Calculated properties

According to PBE0-D3(BJ)//ωB97X-D3(BJ), the gas-phase dissociative electron attachment e⁻ + VF5 → VF4 + F⁻ (remark: not checked against measurements; a structure keeps a stray imaginary mode) has a thermochemical threshold energy at 0 K of -0.70 eV.

According to PBE0-D3(BJ)//ωB97X-D3(BJ), electron-impact cracking of TiCl3I gas to TiCl3⁺ + I + 2e⁻ (remark: not checked against measurements) has a thermochemical threshold energy at 0 K of 11.35 eV.

According to ωB97M-V//ωB97X-D3(BJ), the gas-phase dissociative ionization e⁻ + SnCl2(NCMe) → SnCl(NCMe) + Cl⁺ + 2 e⁻ (NCMe: acetonitrile) (remark: not checked against measurements) has a thermochemical threshold energy at 0 K of 17.07 eV.

At the CCSD(T)//ωB97X-D3(BJ) level, the reaction C2F3Br(g) + e⁻ → C2F3(g) + Br⁻(g) (parent molecule: bromotrifluoroethylene) (remark: not checked against measurements) shows a thermochemical threshold energy at 0 K of 0.21 eV.

At the PBE0-D3(BJ)//ωB97X-D3(BJ) level, the gas-phase dissociative ionization e⁻ + RuMeF → RuF⁺ + CH3 + 2 e⁻ (remark: not checked against measurements) shows a thermochemical threshold energy at 0 K of 10.74 eV.

According to PBE0-D3(BJ)//ωB97X-D3(BJ), the gas-phase ion-pair formation e⁻ + GaMe2(SiCl3) → GaMe(SiCl3)⁺ + CH3⁻ + e⁻ (remark: not checked against measurements) has a thermochemical threshold energy at 0 K of 9.60 eV.

At the B2GP-PLYP-D3(BJ)//ωB97X-D3(BJ) level, the gas-phase dissociative ionization e⁻ + nPrCOOH → nPr⁺ (rearranged) + HOCO + 2 e⁻ (parent molecule: butyric acid) (remark: this method's mean absolute error is over its lab check's limit) shows a thermochemical threshold energy at 0 K of 11.11 eV.

According to PBE0-D3(BJ)//ωB97X-D3(BJ), the gas-phase dissociative electron attachment e⁻ + BMe2Cl → BMeCl + CH3⁻ (remark: not checked against measurements) has a thermochemical threshold energy at 0 K of 4.43 eV.

At the ωB97M-V//ωB97X-D3(BJ) level, gas-phase dissociative attachment (e + GeH(SiH3) → SiH3⁻ + GeH) (remark: not checked against measurements) shows a thermochemical threshold energy at 0 K of 0.98 eV.

At the PBE0-D3(BJ)//ωB97X-D3(BJ) level, the gas-phase dissociative ionization e⁻ + ZnCl(OEt) → Zn(OEt) + Cl⁺ + 2 e⁻ (remark: not checked against measurements) shows a thermochemical threshold energy at 0 K of 17.39 eV.

At the r²SCAN-D4//ωB97X-D3(BJ) level, the gas-phase dissociative electron attachment e⁻ + Al(vinyl)Cl → AlCl⁻ + C2H3 (remark: not checked against measurements) shows a thermochemical threshold energy at 0 K of 1.59 eV.

At the ωB97M-V//ωB97X-D3(BJ) level, e + BCl(OH)2 → OH + BCl(OH)+ + 2e (dissociative ionization, gas phase) (remark: not checked against measurements) shows a thermochemical threshold energy at 0 K of 13.26 eV.

According to r²SCAN-D4//ωB97X-D3(BJ), the gas-phase dissociative ionization e⁻ + MgH(NMe2) → Mg(NMe2)⁺ + H + 2 e⁻ (remark: not checked against measurements; a ground state's spin is unsure) has a thermochemical threshold energy at 0 K of 9.54 eV.

At the B2GP-PLYP-D3(BJ)//ωB97X-D3(BJ) level, the gas-phase ion-pair formation e⁻ + SiCpMe → SiMe⁺ + Cp⁻ + e⁻ (remark: not checked against measurements) shows a thermochemical threshold energy at 0 K of 8.18 eV.

According to CCSD(T)//ωB97X-D3(BJ), the gas-phase dissociative ionization e⁻ + Te(SiMe3)F → Te(SiMe3) + F⁺ + 2 e⁻ (remark: not checked against measurements) has a thermochemical threshold energy at 0 K of 20.77 eV.

According to PBE0-D3(BJ)//ωB97X-D3(BJ), the gas-phase dissociative ionization e⁻ + dmamp → (CH3)2NCH2C(O)CH3 + CH3⁺ + 2 e⁻ (parent molecule: 1-dimethylamino-2-methyl-2-propoxyl radical) (remark: not checked against measurements) has a thermochemical threshold energy at 0 K of 10.33 eV.

According to ωB97M-V//ωB97X-D3(BJ), the gas-phase dissociative electron attachment e⁻ + SnMe2(OH) → SnMe(OH) + CH3⁻ (remark: not checked against measurements) has a thermochemical threshold energy at 0 K of 1.21 eV.

At the r²SCAN-D4//ωB97X-D3(BJ) level, the gas-phase dissociative ionization e⁻ + SnCl2(NCMe) → SnCl(NCMe)⁺ + Cl + 2 e⁻ (NCMe: acetonitrile) (remark: not checked against measurements) shows a thermochemical threshold energy at 0 K of 10.03 eV.

At the ωB97M-V//ωB97X-D3(BJ) level, the gas-phase dissociative electron attachment e⁻ + Mo(PhEt)(CO) → Mo(CO)⁻ + PhEt (PhEt: ethylbenzene) (remark: not checked against measurements; the double hybrid and the other functionals disagree; a ground state's spin is unsure; spin-contaminated) shows a thermochemical threshold energy at 0 K of 1.93 eV.

At the ωB97M-V//ωB97X-D3(BJ) level, the gas-phase dissociative electron attachment e⁻ + MoCl4(OH) → MoCl3(OH) + Cl⁻ (remark: not checked against measurements) shows a thermochemical threshold energy at 0 K of -1.51 eV.

According to B2GP-PLYP-D3(BJ)//ωB97X-D3(BJ), the gas-phase dissociative electron attachment e⁻ + MoO2Cl(OtBu) → MoOCl(OtBu)⁻ + O (remark: not checked against measurements) has a thermochemical threshold energy at 0 K of 5.22 eV.

At the r²SCAN-D4//ωB97X-D3(BJ) level, electron-impact cracking of MoHF4 gas to MoF4⁺ + H + 2e⁻ (remark: not checked against measurements) shows a thermochemical threshold energy at 0 K of 11.13 eV.

According to B2GP-PLYP-D3(BJ)//ωB97X-D3(BJ), the gas-phase dissociative electron attachment e⁻ + SnMe2Et → SnMeEt⁻ + CH3 (remark: not checked against measurements) has a thermochemical threshold energy at 0 K of 0.84 eV.

According to B2GP-PLYP-D3(BJ)//ωB97X-D3(BJ), dissociative electron capture by gaseous CH2=CF to yield C2HF and H⁻ (parent molecule: 1-fluorovinyl radical) (remark: not checked against measurements) has a thermochemical threshold energy at 0 K of 1.60 eV.